First-principles data

| Formula | Case | Theory | Remark | Core-level Hf 4f7/2 binding-energy shift (relative to the substrate's own line) [eV] | Initial-state part of the Hf 4f7/2 shift (relative to the substrate's own line) [eV] | Final-state (screening) part of the Hf 4f7/2 shift (relative to the substrate's own line) [eV] |
|---|---|---|---|---|---|---|
| a-HfO2 with OH coverage of 6.7 nm⁻² | surface Hf atom (bonded to 6 O, and to S of the adsorbate; 3.3 Å below the adsorbate-free surface's top heavy atom) beside intact adsorbed H2S, coverage 0.84 per nm² | r²SCAN ΔSCF on r²SCAN+rVV10 geometries | its lab check passed, but had no case like this; one small patch, and a learned potential made the glass; less sure for a transition metal in a compound | 0.25 | 0.18 | 0.07 |